GGA-PBEsol run on TiRu2RhAl2 in P4mm, no. 99 finished: average DOS within approximately ±0.2 eV of the Fermi level = 0.340 states/eV per atom, modulus of rigidity (Hill average) = 116.1 GPa, Young's modulus E in the Hill approximation = 296.5 GPa, single-crystal elastic constant C11 = 394.1 GPa, single-crystal elastic constant C12 = 133.2 GPa, single-crystal elastic constant C13 = 138.2 GPa
r²SCAN run on SrAl2GaGe in Imm2, no. 44 finished: average DOS within approximately ±0.2 eV of the Fermi level = 0.293 states/eV per atom, direction-averaged Drude plasma frequency = 4.866 eV, direction-averaged resistivity scaling figure of merit (ρ0λ) = 18.91 10⁻¹⁶ Ω m²
BLYP run on Pt5Tl in Cmmm finished: average DOS within approximately ±0.2 eV of the Fermi level = 1.147 states/eV per atom
HSE run on SrNiZnAl2 in I4mm, no. 107 finished: average DOS within approximately ±0.2 eV of the Fermi level = 0.471 states/eV per atom, modulus of rigidity (Hill average) = 30.45 GPa, Young's modulus E in the Hill approximation = 78.73 GPa, single-crystal elastic constant C11 = 101.5 GPa, single-crystal elastic constant C12 = 30.53 GPa, single-crystal elastic constant C13 = 53.95 GPa
LDA (VWN) run on CaCuB in P-6m2, no. 187 finished: average DOS within approximately ±0.2 eV of the Fermi level = 0.737 states/eV per atom
HSE run on Hf2GeN in P63/mmc, no. 194, -2.4% equibiaxial strain in (0001) finished: average DOS within approximately ±0.2 eV of the Fermi level = 0.288 states/eV per atom, total energy per atom referenced to zero strain = 12.69 meV atom⁻¹, mean biaxial stress (tension positive) = -5.723 GPa
OFR2 run on LuIr3B2 in P6/mmm, no. 191 finished: average DOS within approximately ±0.2 eV of the Fermi level = 0.316 states/eV per atom
r2SCAN-L run on BaRuZnGe2 in I-4m2, no. 119 finished: average DOS within approximately ±0.2 eV of the Fermi level = 0.625 states/eV per atom
GGA-PBEsol run on Y2O in P63mc finished: average DOS within approximately ±0.2 eV of the Fermi level = 0.869 states/eV per atom
TPSS run on Hf2SnSb3 in P-4m2, no. 115, +0.75% equibiaxial strain in (100) finished: average DOS within approximately ±0.2 eV of the Fermi level = 0.374 states/eV per atom
HSEsol run on TaTi2SiC4 in P3m1, no. 156, -1.6% [0001] uniaxial strain finished: average DOS within approximately ±0.2 eV of the Fermi level = 0.192 states/eV per atom, total energy per atom referenced to zero strain = 2.150 meV atom⁻¹, uniaxial tensile stress (negative in compression) = -3.413 GPa
GGA-PBEsol run on TiRuCoGa in F-43m, no. 216 finished: average DOS within approximately ±0.2 eV of the Fermi level = 0.139 states/eV per atom
GGA-PBEsol run on Ta2WNb in F-43m, no. 216, lattice parameters set to Ta2WMo values finished: average DOS within approximately ±0.2 eV of the Fermi level = 0.968 states/eV per atom, Fermi-surface average of vF = 6.637 10⁵ m/s
WC run on MgZrRuRh in F-43m finished: average DOS within approximately ±0.2 eV of the Fermi level = 0.603 states/eV per atom, Fermi-surface average of vF = 5.037 10⁵ m/s
r²SCAN run on TaTiSn2C4 in P3m1, no. 156 finished: average DOS within approximately ±0.2 eV of the Fermi level = 0.207 states/eV per atom
GGA-PBEsol run on CaCu5Si in P4/mmm, no. 123 finished: average DOS within approximately ±0.2 eV of the Fermi level = 0.271 states/eV per atom
optB86b-vdW run on W3Ta2C5 in P-6m2, no. 187, lattice parameters set to W3Mo2C5 values finished: average DOS within approximately ±0.2 eV of the Fermi level = 0.407 states/eV per atom
WC run on Nb6NiPt in Pm-3 finished: average DOS within approximately ±0.2 eV of the Fermi level = 1.170 states/eV per atom
AM05 run on Nb4CN in P-3m1, no. 164 finished: average DOS within approximately ±0.2 eV of the Fermi level = 0.401 states/eV per atom
LDA run on Sr2GaO4 in I4/mmm, on the lattice of Sr2AlO4 (remark: doubtful: the average over energy may be far from the value at the Fermi level itself, and can even change the other way) finished: average DOS within approximately ±0.2 eV of the Fermi level = 1.294 states/eV per atom
r²SCAN run on Sc3SeP2 in Immm, no. 71 finished: average DOS within approximately ±0.2 eV of the Fermi level = 0.289 states/eV per atom
MS-B86bl run on CuAg4In3 in P-6m2, no. 187, lattice parameters set to AuAg4In3 values (remark: doubtful) finished: average DOS within approximately ±0.2 eV of the Fermi level = 0.383 states/eV per atom
HSE run on Sc3Ag2Al in P-3m1, no. 164 finished: average DOS within approximately ±0.2 eV of the Fermi level = 0.591 states/eV per atom
HSE run on LaAu in Cmcm finished: average DOS within approximately ±0.2 eV of the Fermi level = 0.571 states/eV per atom, Fermi-surface average of vF = 4.953 10⁵ m/s